amorphous InGaZnO4, O atom (bonded to 1 In, 1 Ga and 2 Zn; 3.28 Å from the defect) at interstitial H (charge -1; as H on metal; nearest metals Zn at 1.7 Å, Zn at 1.8 Å, Ga at 3.0 Å, Ga at 3.0 Å and Zn at 3.2 Å) | HSE06 on r2SCAN geometries (remark: such values missed their lab check; a learned potential made the glass; usually not the lowest form at this charge; the sign means little, as η is near 1) | quadrupole coupling C_Q of ¹⁷O: -3.31 MHz